| compound | system | functional | remark | result |
|---|---|---|---|---|
| Ge-doped m-ZrO<sub>2</sub> (space group P21/c), 6.25 cat.% Ge, with uncompensated O vacancies at 1.56% of O sites | 0 GPa, Zr<sub>30</sub>Ge<sub>2</sub>O<sub>63</sub> quasirandom supercell, single configuration | r2SCAN+rVV10 | not checked against measurements | direction-averaged clamped-strain static permittivity 19.5; mean electronic dielectric constant 4.90; smallest principal component of the clamped static dielectric tensor 16.5; intermediate principal component of the static permittivity tensor (clamped) 20.0; largest principal static relative permittivity ε^S 21.9 |
| polar Pca2₁ HfO<sub>2</sub> containing Nd on 6.25% of cation sites together with compensating O-site vacancies on 1.56% of O sites | (111) film, ε<sub>xx</sub> = ε<sub>yy</sub> = +2%, single SQS cell (Hf<sub>30</sub>Nd<sub>2</sub>O<sub>63</sub>) | PBEsol | not checked against measurements | direction-averaged clamped-strain static permittivity 26.5; ε<sub>⊥</sub> (static, normal to the film plane, fixed strain) 24.6; mean electronic dielectric constant 5.08; static k value along the long a-axis at fixed strain 22.0; ε<sub>22</sub>(0), electronic plus ionic, at fixed strain 28.1; ε<sub>33</sub>^S (static, polar axis c) 29.5 |